First-principles data

With PBE0-D3(BJ) on r²SCAN+rVV10 geometries, we obtain for the reaction B-O + HF → B-F + H-O of one molecule with one B-O bond in borosilicate glass with four B to 15 Si (modelled as Si30B8O72) (at one 1.38 Å bond picked for a low product, with the attacked B bonded to 3 O, and the leaving O to 2 B at an angle of 130° to the bond) (remark: the glass is a bond-switching model) a calculated gap of the cell at Γ (before the molecule comes) of 8.28 eV, a calculated gap of the cell at Γ (with the molecule beside it, before it reacts) of 8.26 eV, a calculated gap of the cell at Γ (at the transition state) of 8.40 eV and a calculated gap of the cell at Γ (in the product) of 8.39 eV.

With harmonic transition-state theory on optB88-vdW//rev-vdW-DF2, we obtain for AlFI3* → AlI3* + F* on Al/Rh-terminated RhAl(110) (remark: the same calculation in rev-vdW-DF2 missed its lab check on barriers; only an estimate, as no saddle converged; further bonds break past the saddle) a log10 of the backward rate constant in s⁻¹ (300 °C, per site at unit coverages) of 9.3.

Calculations on the (11-27) twin boundary in WC-type TaN with DFT-PBEsol (remark: not checked against measurements) yield a grain boundary energy of 2.859 J/m².

Calculations on rock salt ZnO with uncompensated vacancies on 4.17% of the O sites (Zn48O46 periodic cell, no epitaxial constraint, relaxed lattice) with DFT (LDA) (remark: not checked against measurements) yield a lattice constant a of 4.207 Å.

With ωB97M-V//ωB97X-D3(BJ), we obtain for the gas-phase dissociation SnMe3(NHtBu)⁻ → SnMe2(NHtBu)⁻ + CH3 (remark: not checked against measurements; the ion is at best metastable) a dissociation energy at 0 K of 0.60 eV.

With a mean-field microkinetic model on r²SCAN+rVV10//rev-vdW-DF2 (worse than guessing on published processes), we obtain for thermal ALD of TaSi2 on Si-terminated TaSi2(10-12) from TaCl5, then SiH3CH3 (doses: 10 Pa for 2 s then 100 Pa for 10 s, with 5 s purges) (remark: this model missed its lab check; some by-products' volatility is assumed; saturation is unsure, as dense layers rebuild the surface; self-limited growth, with solid C favoured) a net Si growth per cycle (400 °C) of 4.4 atoms/nm² and a net Ta growth per cycle (400 °C) of 2.2 atoms/nm².

Calculations on the reaction HCl + Sb(OH)2(OSb(OH)2) → SbCl(OH)2 + Sb(OH)3 in aqueous solution (un-ionized molecules at 1 M in pure water, without explicit solvation) with r²SCAN-D4/SMD//B3LYP-D4 (remark: checked against only a few measurements) yield a Gibbs energy of reaction at 25 °C of -55.6 kJ/mol.

With r²SCAN-D4//rev-vdW-DF2, we obtain for solid In(py)Br3 (crystalline molecular solid, Pbca phase, Z = 8 per primitive cell) (remark: the same calculation in rev-vdW-DF2 missed its lab check on differences between like compounds; the crystal's structure is less sure, from a coarse mesh) a static sublimation energy (no vibrations) of 110.4 kJ/mol, a sublimation enthalpy at 298 K of 105.0 kJ/mol and a D4 dispersion part of the static sublimation energy of 49.0 kJ/mol.

Calculations on the gas-phase reaction SiCl(CH3)3 + Si(OH)(OSiH3)3 → Si(CH3)3(OSi(OSiH3)3) + HCl (second reactant: a molecular model of a lone silanol; surface modeled: silica) with PBE0-D3(BJ)//ωB97X-D3(BJ) (remark: not checked against measurements) yield an activation enthalpy at 298 K (from separated reactants, singlet path) of 95.3 kJ/mol.

With HSE06-D3//r²SCAN+rVV10, we obtain for adsorbed SiHCl3 on clean anatase-TiO2(101) (coverage 0.86 per nm², reacted: split into SiHCl2 (on O and Ti) and Cl (on Ti), 1 Si-Cl bond opened) (remark: not checked against measurements; other products may be lower) a reactive adsorption energy from the gas (negative if exothermic) of -1.93 eV.

With CCSD(T)//ωB97X-D3(BJ), we obtain for the gas-phase dissociative ionization e⁻ + Rh(CO)(CNMe) → Rh(CNMe) + CO⁺ + 2 e⁻ (CNMe: methyl isocyanide) (remark: not checked against measurements) a thermochemical threshold energy at 0 K of 15.84 eV.

Calculations on a 2-atom Cu cluster on Si(100)-(2×1), with one H on each dimer atom (lowest form found, unreacted with the surface) with HSE06+D3(BJ)//r²SCAN+rVV10 (remark: the same calculation in r2SCAN+rVV10 missed its lab check) yield a binding energy per atom against free atoms (positive if bound) of 2.11 eV.

With a collision-limit estimate on PBE0-D3(BJ) with Lindemann falloff, we obtain for the gas-phase reaction CO → C + O (remark: not checked against measurements) a log10 of an upper bound on the rate constant in s⁻¹ (300 °C, in 100 Pa of N2) of -89.1.

Calculations on an O atom (bonded to 2 In and 1 Ga at 1.87 to 2.19 Å) in amorphous InGaZnO4 quenched at 3 K/ps (defect-free, melt-quenched sample 5) with r²SCAN with semicore states (remark: such values missed their lab check; a learned potential made the glass) yield a quadrupole coupling C_Q of ¹⁷O of 5.69 MHz.

Calculations on Fe in an interstitial position (Fe_i) in B3 aluminum phosphide with DD-RSH-CAM (remark: a lower state may be missing; this method missed its lab check on levels) yield an emission width at 300 K (hole capture at charge +1) of 0.30 eV.

Calculations on a single O adatom on Pd(111) with r²SCAN+rVV10 (remark: this method missed its lab check on barriers; the slab's magnetism may be an artefact) yield a hopping diffusion barrier in the easiest direction of 0.543 eV.